Computed values

formula  symmetry  system  method  remark  electron work function [eV]
PtSeTe  P2_1/m, No. 11  (010)-oriented surface, 9.8 Å film  DFT (r2SCAN)  -  5.03
AlCuNiTi  F-43m, No. 216  (110)-oriented surface, 6.2 Å film  DFT (PBEsol)  -  4.38
Pd4Au3Sn2  C2/m  (010) surface, 4.1 Å film  HISS  -  4.89
Y3Te2Se  I4/mmm, No. 139  (110)-oriented surface, 8.9 Å film  DFT (r2SCAN)  -  2.59
Pb2Pt  I4/mcm, No. 140  (100)-oriented surface, 10.5 Å film  hybrid DFT (HSE06)  doubtful  3.77
AuPd2Si4  R-3m, No. 166  (11-20)-oriented surface, 9.7 Å film  DFT (r2SCAN)  -  4.59
AgTi2  I4/mmm, No. 139  (101)-oriented surface, 5.6 Å film  DFT (r2SCAN)  -  3.51
PtB (platinum monoboride)  -  (11-20)-oriented slab, about 9 Å thick, with Pd for the outermost Pt  vdW-DF2  -  5.08